Computed values

Calculations on an S atom (bonded to 3 W of the surface) of reacted thiophene (split into C4H4 (on W) and S (on W)) on W(110) (clean surface) (adsorbate coverage of 0.88 per nm²) with r2SCAN+rVV10 (remark: other products may be lower) yield a d_min(S_ads–W_surf) of 2.40 Å, a max. S-W bond length (adsorbate-substrate) of 2.47 Å and a vertical distance above the highest heavy atom of the adsorbate-free surface of 1.8 Å.